Calculations on a (100)-oriented surface of BaSrGe₃ (Cmcm) (film 9.7 angstroms in thickness) with GGA-PBEsol yield a work function of 3.19 eV. Calculations on the (10-10) surface of Sr2AsCl (R-3m) (7.7 Å film) with GGA-PBEsol yield a work function of 3.09 eV. With GGA-PBEsol, we obtain for a (11-20)-oriented surface of BaAgBi (P-6m2) (film 12.2 angstroms in thickness) a work function of 3.31 eV. With HISS, we obtain for a (010)-oriented surface of Ru₂AgCu₃ (Amm2) (film 5.0 angstroms in thickness) a work function of 4.56 eV. With optPBE-vdW, we obtain for a (001)-oriented surface of VCoSi (Pnma) (film 10.1 angstroms in thickness) a work function of 4.47 eV. With r2SCAN+SOC, we obtain for a (010)-oriented surface of In₈GaBi₂ (Immm) (film 8.0 angstroms in thickness) a work function of 3.95 eV. With r²SCAN, we obtain for a (100)-oriented surface of Pt₂PdB (Cmcm) (film 8.4 angstroms in thickness) a work function of 5.16 eV. Calculations on a (11-20)-oriented surface of Co₂PdNi (P-6m2) (film 6.4 angstroms in thickness) with vdW-DF2 yield a work function of 4.56 eV.